[PBEsol on HSE06 geometries] monoclinic HfO2 (space group P2_1/c, #14), Ta at the Hf position adjacent to Y at the Hf position, charge -1, spin 1/2, about C1 symmetry, nucleus: Y with 7 O at 2.17 to 2.36 Å, part of the defect, 3.31 Å from the atom with the most spin (remark: hardly checked against measurements for such a metal; the isotropic part lacks core polarization): isotropic ⁸⁹Y hyperfine coupling a = -0.66 MHz, axial ⁸⁹Y hyperfine coupling b (A∥ = a + 2b) = -0.14 MHz
[PBEsol on HSE06 geometries] HfZrO4 (space group Pc), Ga on Hf's site next to Y on Hf's site, polar orthorhombic phase, Hf and Zr in alternate (001) planes, charge -1, spin 1/2, about C1 symmetry, nucleus: Y with 7 O at 2.15 to 2.52 Å, part of the defect, 2.52 Å from the atom with the most spin (remark: a lower, rearranged state exists; the isotropic part lacks core polarization): isotropic ⁸⁹Y hyperfine coupling a = 0.51 MHz, axial ⁸⁹Y hyperfine coupling b (A∥ = a + 2b) = -1.14 MHz